Calculated properties

Task: estimate the r2SCAN with semicore states result for an O atom (bonded to 2 In, 1 Ga and 1 Zn at 1.85 to 2.19 Å) in non-crystalline InGaZnO4 formed by cooling at 3 kelvin per picosecond (sample 8, generated by quenching, no defect introduced) (remark: such values missed their lab check; a learned potential made the glass).
Answer: quadrupole coupling C_Q of ¹⁷O 2.24 MHz